Formula	Space group	Case	Theory	Remark	Result
MoCoB	Pnma, #62	relaxed using the r2SCAN functional, b the shortest axis and c the longest	LAK + Boltzmann transport with a constant mean free path	not checked against measurements	transverse orbital magnetoresistance Δρ/ρ (averaged over three axes, with field times mean free path at 100 T nm) 2.0 %; transverse orbital magnetoresistance Δρ/ρ (averaged over three axes, with field times mean free path at 1000 T nm) 56 %; longitudinal orbital magnetoresistance Δρ/ρ (averaged over three axes, with field times mean free path at 100 T nm) 0.69 %; longitudinal orbital magnetoresistance Δρ/ρ (averaged over three axes, with field times mean free path at 1000 T nm) 14 %
Sn-doped monoclinic ZrO2 (P21/c) with 37.5% of cation sites substituted	-	0 GPa, Zr20Sn12O64 quasirandom supercell, single configuration	r2SCAN+rVV10	not checked against measurements; the monoclinic phase is strongly distorted	shortest edge of the pseudocubic cell 5.047 Å; middle edge of the pseudocubic cell 5.151 Å; longest edge of the pseudocubic cell 5.471 Å
wurtzite GaN alloyed with Mg and W at 25% and 8.33% of the cation sites, respectively	-	0 GPa, Ga32Mg12W4N48 quasirandom supercell, single configuration	GGA-PBEsol	not checked against measurements	static permittivity perpendicular to c (at fixed strain) 12.09; static permittivity along c (at fixed strain) 13.49
amorphous SiO2 of ordinary density, built by bond switching	-	one Ne atom, at one cell's bottleneck, in a ring of 7 Si and 7 O atoms, centred 2.41 Å from the nearest atom of the undisturbed glass, closest contact Ne to O 2.49 Å, at the transition state	r2SCAN+rVV10	the glass is a bond-switching model	Bader charge of Ne -0.02 e; largest displacement of an atom of the glass 0.11 Å; strain energy of the glass 0.03 eV
the reaction SiICH3* → SiCH3* + I* on Si-terminated tetragonal WSi2(112)	-	-	r2SCAN+rVV10//rev-vdW-DF2	the same calculation in rev-vdW-DF2 missed its lab check; the saddle is mainly another motion than the bond's breaking	activation barrier from the adsorbed reactant 0.18 eV
amorphous form of InGaZnO4	-	O atom (bonded to 1 In, 1 Ga and 2 Zn; to 1 In, 1 Ga and 1 Zn without the defect; 3.79 Å from the defect) at an O vacancy (charge +2; the missing O was bonded to 1 In, 1 Ga and 1 Zn; nearest metals In at 2.1 Å, Ga at 2.3 Å, Zn at 2.4 Å, In at 3.0 Å and In at 3.4 Å)	r²SCAN	not checked against measurements; a learned potential made the glass; without the cell's charged background, about 0.2 eV higher per unit of positive charge; with the core hole its sign may differ	initial-state O 1s binding-energy shift (relative to its element's mean in the defect-free film) 0.22 eV; initial-state O 1s binding-energy shift (relative to the same atom without the defect) -0.05 eV
bare Ru(0001) surface	-	reaction Ru(tmm)(CO)3 → Ru(tmm)(CO)2* + CO* (Ru(tmm)(CO)3 = tricarbonyl(trimethylenemethane)ruthenium) at a full inhibitor layer of methanesulfonic acid (bound by MeSO3H → CH3SO3* + ½ H2; 5.7 per nm²), less one molecule per cell,, 1.57 nm² supercell	r2SCAN+rVV10	not checked against measurements; a structure isn't fully relaxed; a surface atom is drawn up, over an unknown barrier; from a constrained structure, not a true saddle; the inhibitors move aside, over an unknown barrier	transition-state energy (relative to the separated reactants) 3.39 eV; activation barrier (from the adsorbed state) 4.05 eV; shift of the transition-state energy by the inhibitor (inhibited less uninhibited surface, each at its best site) 7.33 eV
gas-phase reaction In(tfac)3 → In(tfac)2 + tfac	-	tfac: trifluoroacetylacetonato	a collision-limit estimate on ωB97M(2)//PBE0-D3(BJ)	not checked against measurements	log10 of an upper bound on the high-pressure rate constant in s⁻¹ (200 °C) -21.1; log10 of an upper bound on the high-pressure rate constant in s⁻¹ (300 °C) -13.7; log10 of an upper bound on the high-pressure rate constant in s⁻¹ (400 °C) -8.5
O vacancy with added H near the amorphous HfO2/amorphous In3GaZn2O8 interface	-	at a depth of 1.2 Å in amorphous In3GaZn2O8 from interface 1	TASK	one site in one model; the glass itself may hold the carrier; the passivant doesn't stay bonded at the defect; a nearby site is lower; a lower state of another sort isn't counted; includes a wider rearrangement of the stack; its depth differs with its charge; the same calculation in HSE06 missed its lab check	transition level above valence band of amorphous In3GaZn2O8 (+3/+2) 0.75 eV
4H-SiC(0001), with one H on each top Si atom	-	bis(cyclopentadienyl)ruthenium adsorbed, 0.98 nm² cell, gas at 10 Pa	transition-state theory on HSE06-D3(BJ)//r2SCAN+rVV10	not checked against measurements; on the hexagonally stacked one of this polytype's two terraces	log10 of the equilibrium fractional coverage by the intact molecule, ignoring reactions (250 °C) -7.7
near-interface V_N in a pseudomorphic Al0.25Ga0.75N/GaN(0001) heterostructure	-	0.9 Å into the GaN from interface 2 (N-face (000-1) GaN against Al0.25Ga0.75N), site bonded to 1 Al + 3 Ga	HSE	one site in one model; a metastable level; this method missed its lab check	transition level above valence band of Al0.25Ga0.75N (+2/+1) 0.64 eV; transition level below conduction band of Al0.25Ga0.75N (+2/+1) 3.08 eV
α-Al2O3	R-3c	C on Al's site next to N on O's site, charge +1, spin 1/2, about C1 symmetry, nucleus: N with 1 C at 1.33 Å and 2 Al at 2.05 to 2.13 Å, part of the defect and with the most spin	HSE	this charge is never the stable one	net p spin on the atom (in its PAW sphere) 0.431 electrons
the transition state of the gas-phase abstraction Ru(PhEt)(chd) + CH3 → Ru(cyclo[C(CHCH3)CHCHCHCHCH])(chd) + CH4	-	doublet path; PhEt: ethylbenzene, chd: 1,3-cyclohexadiene	ωB97X-D3(BJ)	-	C-H distance (breaking bond) 1.29 Å; C-H Mayer bond order (breaking bond) 0.53; C-H distance (forming bond) 1.40 Å; C-H Mayer bond order (forming bond) 0.51
amorphous Si3N4 slab terminated by NH2 (4.3 nm⁻²) and NH (4.3 nm⁻²)	-	N atom (in C6H18HfN3; bonded to 2 C and Hf, and to Si of the surface) of the adsorbed product of the step N-H* + Hf(NMe2)4 → N-Hf(NMe2)3* + HNMe2, θ = 0.86 nm⁻²	HSE06 ΔSCF on r2SCAN+rVV10 geometries	its lab check passed, but had no case like this; one small patch, and a learned potential made the glass; the surface is metastable, as it has a lower form; the product may have lower forms	core-level N 1s binding energy (from the vacuum level of the adsorbate-free surface, calibrated to one measured line) 402.67 eV; core-level N 1s binding-energy shift (relative to the substrate's own line) 1.60 eV
gas-phase dissociative electron attachment e⁻ + Ir(hfac)(cod) → Ir(cod) + hfac⁻	-	cod: 1,5-cyclooctadiene, hfac: hexafluoroacetylacetonato	r2SCAN-D4//ωB97X-D3(BJ)	not checked against measurements	thermochemical threshold energy at 0 K 1.47 eV
fluorinated β-Ga2O3(010), with 11.6 F per nm²	-	ligand transfer F* + TiCl4 → Cl* + TiFCl3, which hands Cl to a top Ga atom (originally bonded to 3 F and 2 O; already with 1 Cl in place of as many F), 1.37 nm² cell	transition-state theory on HSE06-D3(BJ)//r2SCAN+rVV10	r2SCAN+rVV10 missed its lab check on barriers; a higher saddle may lie on the way; a lower path may exist; the surface is metastable, as it has a lower form	log10 of the rate of crossing the barrier in s⁻¹ (from the gas at 1 Torr, per free site, 250 °C) 3.9; log10 of the rate of crossing the barrier in s⁻¹ (from the gas at 1 Torr, per free site, 350 °C) 3.2; log10 of the rate constant of crossing the barrier in s⁻¹ (from the adsorbed state, 150 °C) 2.6; log10 of the rate constant of crossing the barrier in s⁻¹ (from the adsorbed state, 250 °C) 4.4; log10 of the rate constant of crossing the barrier in s⁻¹ (from the adsorbed state, 350 °C) 5.5
gaseous MoO2(acac)2	-	10 Pa in 100 Pa of N2, acac: acetylacetonate	unimolecular rate theory on ωB97M-V//PBE0-D3(BJ)	this method missed its lab check on main-group rates	log10 of the total one-step unimolecular decomposition rate in s⁻¹ (100 °C) -13.0; log10 of the total one-step unimolecular decomposition rate in s⁻¹ (200 °C) -7.6; log10 of the total one-step unimolecular decomposition rate in s⁻¹ (300 °C) -4.1; log10 of the total one-step unimolecular decomposition rate in s⁻¹ (400 °C) -1.4; temperature at which the total one-step unimolecular decomposition rate reaches 0.01 s⁻¹ 375 °C
reaction 5 [AlH(CH3)2]2(g) + TiI4(g) → TiAl2(s) + 4 Al(CH3)3(g) + 4 Al(CH3)2I(g) + 5 H2(g)	-	-	RPBE//rev-vdW-DF2	this method missed its lab check, putting depositions too far uphill	electronic reaction energy 1.55 eV; reaction free energy with each gas at 1 bar (200 °C) -3.65 eV; reaction free energy with each gas at 1 bar (300 °C) -4.65 eV; reaction free energy with each gas at 1 bar (400 °C) -5.66 eV
clean Si(001)-2×1	-	band of the antisymmetric Ge-H stretch of GeH3 bonded to Ge (2 modes per cell) at the reacting site after the step GeH4(g) → GeH3* + H* (at neighbouring atoms of two dimers in one row (bare Ge and bare Ge)), 2.4 nm² cell	r2SCAN+rVV10	the product may have lower forms	harmonic wavenumber (intensity-weighted mean) 2158 cm-1; anharmonic wavenumber (Morse estimate) 2081 cm-1; harmonic wavenumber with D in place of H 1539 cm-1
the gas-phase protolysis AlF3 + (CH3)2NNH2 → Al(CH3N(CH3)NH)F2 + HF	-	-	ωB97X-D3(BJ)	-	Al-F distance (reacting bond in the first reactant) 1.64 Å; Al-F Mayer bond order (reacting bond in the first reactant) 1.15; Hirshfeld charge on the Al in the first reactant 0.86 e; H-N distance (reacting bond in the second reactant) 1.01 Å; H-N Mayer bond order (reacting bond in the second reactant) 0.99
gaseous Ti(C5Me5)	-	name: (pentamethylcyclopentadienyl)titanium	ωB97M-V//ωB97X-D3(BJ)	a ground state's spin is unsure	change in the cation's energy on relaxing from the neutral's geometry -0.06 eV; change in the anion's energy on relaxing from the neutral's geometry -0.06 eV
metathesis reaction HfF4 + TiCl4 → HfClF3 + TiCl3F in the gas phase	-	-	CCSD(T)//ωB97X-D3(BJ)	not checked against measurements	reaction enthalpy at 298 K 5.5 kJ/mol
electron-impact ion-pair formation from gas-phase MoOF2 giving MoF2⁺ and O⁻	-	-	CCSD(T)//ωB97X-D3(BJ)	not checked against measurements; some of this molecule's thresholds have a large triples correction	thermochemical threshold energy at 0 K 14.32 eV
SiMe3(OH) adsorbed on Ir(111), with a quarter layer of O in fcc hollows (2×2)	-	molecular adsorption, coverage 0.98 nm⁻²	vdW-DF2	-	shortest bond from adsorbate O to surface Ir 2.39 Å